compound & symmetry & system & method & binding energy of a single interstitial Ag atom [eV] & lattice volume expansion due to a single silver interstitial [Å³] & change in total magnetization of the cell upon insertion of one Ag atom [μB] \\
\hline
Cd3GeSe5 & C2221 & interstitial Ag & r²SCAN+rVV10 & -0.67 & 24.9 & 0.00 \\